Calculated properties

| Formula | Symmetry | System | Theory | Remark | Result |
|---|---|---|---|---|---|
| AgZn2GaO4 | I-42m | H_{i}, chemical potentials set by the host's decomposition products | r2SCAN with HSE06 band edges | - | formation energy E_f of the defect with charge +1 for a Fermi level at the top of the valence band -0.31 eV |
| TeO2 | C2/c | Nb_{Te}, under the most favorable growth conditions for the defect | r2SCAN+rVV10 with HSE06 band edges | further charges may be stable | formation energy E_f of the defect with charge +1 for a Fermi level at the top of the valence band 0.81 eV; formation energy E_f of the defect with charge 0 for a Fermi level at the top of the valence band 2.75 eV; formation energy E_f of the defect with charge -1 for a Fermi level at the top of the valence band 4.52 eV; formation energy E_f of the defect with charge -2 for a Fermi level at the top of the valence band 8.03 eV; formation energy E_f of the defect with charge -3 for a Fermi level at the top of the valence band 11.26 eV |
| double perovskite Ba2InNbO6 | - | La_{Ba}, under the most favorable growth conditions for the defect | r2SCAN with HSE06 band edges | further charges may be stable | formation energy E_f of the defect with charge +1 for a Fermi level at the top of the valence band -2.63 eV; formation energy E_f of the defect with charge 0 for a Fermi level at the top of the valence band 1.76 eV |
| triclinic WO3 | - | Cl_{O}, 2i, frac. coords. 0.22 0.03 1.01, growth conditions minimizing the defect's E_form | r2SCAN with HSE06 band edges | further charges may be stable | formation energy E_f of the defect with charge 0 for a Fermi level at the top of the valence band 1.17 eV |